Simulation summary

PET-OMAD-S (machine-learned potential) gives triclinic MgInAlSe$_3$S [P1, #1] a volume of 25.9 Å³/atom.

LDA predicts that tetragonal BaIrRhB$_2$ [I-4m2, #119] has a volume of 16.8 Å³/atom.

MACE-MPA-0 (machine-learned potential) gives Cu2MgSiS2Te2 [Fmm2] a formation energy of -0.46 eV/atom.

r2SCAN+D3(BJ) gives cubic Ta$_3$Sb [Pm-3n, #223] a formation energy of -0.19 eV/atom.

PBEsol gives HfRhPtMg [I-4m2] a bulk modulus of 173 GPa.

PBEsol gives tetragonal Ta$_3$Mo$_5$ [P4mm, #99] a lowest optical phonon at the zone centre (negative if imaginary) of 59.95 cm⁻¹, a resistivity from phonons at 300 K (in the basal plane) of 5.190 μΩ cm, a resistivity from phonons at 300 K (along c) of 8.847 μΩ cm, an electron-phonon coupling constant λ of 0.237 and an electrons' mean free path at 300 K of 16.95 nm.

PET-OMat-S (machine-learned potential) gives rhombohedral HfCuAg$_3$Zn [R3m, #160] a lowest optical phonon at the zone centre (negative if imaginary) of -48.08 cm⁻¹.

r2SCAN predicts that tetragonal FeIr$_3$ [I4/mmm, #139] has a density of states within about 0.2 eV of the Fermi level of 0.664 states/eV per atom, a mean Fermi velocity of 4.425 10⁵ m/s, a spin polarisation near the Fermi level of 3.30 % and a largest spin moment on one atom of 3.221 μB.

r2SCAN gives rhombohedral TlInSe$_2$ [R3m, #160] a formation energy of -0.65 eV/atom.

r2SCAN+D4 gives Ba2CdF6 [P-3m1] an electron effective mass of 0.56 m_e.

r2SCAN predicts that tetragonal Al$_5$P$_2$AsBi$_2$ [I-4m2, #119] has an electron effective mass of 0.25 m_e.

PBEsol predicts that rhombohedral LiIrS$_2$ [R-3m, #166] (remark: doubtful: two programs disagree under PBEsol) has a static dielectric constant of 37.5.